We ran DFT-PBEsol on substitutional Ge on the P site in BaFe2P2O8 in R-3, no. 148 (1 in 8) and found that its net spin moment of the cell is 33 μB and its largest spin moment on one atom is 3.543 μB. When Hf substituting for Al in monoclinic AlNbO4 in C2/m (1 in 6) is calculated with DFT-PBEsol (remark: doubtful), the net spin moment of the cell is 0.486 μB and the largest spin moment on one atom is 0.071 μB. We ran DFT-PBEsol on a neutral K monovacancy in RbKAuSb in Ama2, no. 40 (32-atom cell) (remark: doubtful) and found that its net spin moment of the cell is 0.246 μB and its largest spin moment on one atom is 0.033 μB. We ran DFT-r2SCAN on substitutional As on the S site (next to 2 Hg and 2 Zn) in MgHg3Zn2S6 in Cm, no. 8 (1 in 18) and found that its net spin moment of the cell is 0.999 μB and its largest spin moment on one atom is 0.205 μB. When a neutral Ti interstitial in CaPbTi2O6 in Amm2 (40-atom cell) is calculated with DFT-r2SCAN (remark: doubtful), the net spin moment of the cell is 0.002 μB. We ran r2SCAN+rVV10 on Fe substituting for Cu in LiCu2Si in Fm-3m (1 in 16) (remark: doubtful) and found that its net spin moment of the cell is 2.503 μB. We ran SCAN+rVV10 on a neutral F interstitial in SrRuIrO6 in P312 (27-atom cell) (remark: doubtful: the moment doesn't fit the electron count, so bands are partly filled on this k-mesh) and found that its net spin moment of the cell is 2.584 μB and its largest spin moment on one atom is 1.510 μB. We ran DFT-r2SCAN on substitutional Sn on the Bi site in a sheet of SiBiTe3 (1 in 6) (remark: doubtful) and found that its net spin moment of the cell is 0.500 μB and its largest spin moment on one atom is 0.074 μB. We ran DFT-HSE06 on substitutional Ge on the In site in Ba2In2O5 in P4/mmm, no. 123 (25% Ge) (remark: doubtful) and found that its net spin moment of the cell is 0.500 μB and its largest spin moment on one atom is 0.048 μB. We ran DFT-PBEsol on substitutional In on the Ca site in a sheet of CaTlBr3 (1 in 6) and found that its net spin moment of the cell is 1 μB and its largest spin moment on one atom is 0.339 μB. We ran r2SCAN+D3(BJ) on a neutral Au-on-S antisite (site 3 of 4) in AuAsS4 in P-1 (36-atom cell) and found that its net spin moment of the cell is 1 μB and its largest spin moment on one atom is 0.189 μB. We ran DFT-PBEsol on substitutional N on the O site (next to 1 Hf, 2 La and 1 Sr) in SrLa2HfO6 in R3, no. 146 (1 in 18) and found that its net spin moment of the cell is 1 μB and its largest spin moment on one atom is 0.646 μB. We ran DFT-r2SCAN on substitutional Rh on the Cu site in 2H-CuAlO2 in P63/mmc, no. 194 (25% Rh) (remark: doubtful) and found that its net spin moment of the cell is 0.313 μB and its largest spin moment on one atom is 0.253 μB. We ran TASK on a neutral Cs vacancy in CsKO2 in C2/c (32-atom cell) and found that its net spin moment of the cell is 1 μB. We ran DFT-r2SCAN on substitutional Ti on the vanadium site (site 3 of 3) in Ba2V3O9 in P21, no. 4 (1 in 6) and found that its net spin moment of the cell is 1 μB and its largest spin moment on one atom is 0.784 μB. We ran r2SCAN+D3(BJ) on a neutral N monovacancy (site 3 of 7) in Ga6AlN7 in Cm, no. 8 (28-atom cell) (remark: doubtful) and found that its net spin moment of the cell is 0.499 μB and its largest spin moment on one atom is 0.043 μB. We ran DFT-PBEsol on substitutional C on the N site (site 1 of 4) in GeSiN2O in Pc, no. 7 (1 in 16) and found that its net spin moment of the cell is 1 μB and its largest spin moment on one atom is 0.438 μB. We ran DFT-PBEsol on V substituting for Zn in ilmenite-type ZnTiO3 in R-3 (7.14% V) and found that its net spin moment of the cell is 3 μB and its largest spin moment on one atom is 1.822 μB. We ran DFT (LDA) on neutral H in an interstitial position in AlB6N7 in C2, no. 5 (56-atom cell) and found that its net spin moment of the cell is 1 μB and its largest spin moment on one atom is 0.141 μB. We ran r2SCAN+D3(BJ)-ATM on substitutional Ti on the Al site in In4AlSb5 in I-4, no. 82 (1 in 4) and found that its net spin moment of the cell is 1 μB and its largest spin moment on one atom is 0.940 μB. When a neutral Si monovacancy (site 2 of 2) in JBW zeolite SiO2 (36-atom cell) is calculated with PBEsol+SOC, the net spin moment of the cell is 3.998 μB, the largest spin moment on one atom is 0.734 μB and the largest orbital moment on one atom, in size is 0.004 μB. We ran DFT-r2SCAN on a neutral O monovacancy in LaScO3 in P-6m2, no. 187 (45-atom cell) (remark: doubtful: the moment doesn't fit the electron count, so bands are partly filled on this k-mesh) and found that its net spin moment of the cell is 1 μB and its largest spin moment on one atom is 0.052 μB. We ran HSE06+D3(BJ) on substitutional Bi on the Sn site (site 2 of 4) in VSn4S3Se7 in P3m1, no. 156 (1 in 12) (remark: doubtful: the cells may differ in a second way, such as a distortion that only some of them made, so their differences needn't come from the stated change) and found that its net spin moment of the cell is 4.116 μB. When a neutral Cu interstitial in Cs2ZnSi in Cmcm (32-atom cell) is calculated with r2SCAN+D4, the net spin moment of the cell is 1 μB and the largest spin moment on one atom is 0.093 μB.